Computed values

| Compound | Theory | Remark | Vacancy-mediated migration barrier of substitutional Ni on Cu sites along [1-10], as an Ni–vacancy pair [eV] | Vacancy-mediated migration barrier of substitutional Ni on Cu sites along [11-4], as an Ni–vacancy pair [eV] | Ni interstitial(cy) migration barrier along [1-10] [eV] | Ni interstitial(cy) migration barrier along [11-4] [eV] |
|---|---|---|---|---|---|---|
| Ni grain boundary diffusion along the Σ9 (221)[1-10] symmetric tilt boundary in fcc Cu | RPBE | the same calculation in r2SCAN missed its lab check | 0.43 | 0.43 | 0.36 | 0.45 |